orthorhombic Ba2La2NaAgS6 in No. 38
functional: PBE0
remark: doubtful: the cell and its end members may not have kept one structure
mixing energy relative to BaLaAgS3 and BaLaNaS3 in the Cmcm structure: -0.355 meV atom⁻¹